DFT results

With r²SCAN+rVV10, we obtain for 4-layer GaSe with AbbA CaaC AccA CaaC stacking (atomic planes listed from the bottom, A/B/C for anions and a/b/c for cations) (remark: not checked against measurements) a CBM weight on layer 1 from the bottom of 18 %, a CBM weight on layer 2 from the bottom of 31 %, a CBM weight on layer 3 from the bottom of 31 % and a CBM weight on layer 4 from the bottom of 20 %.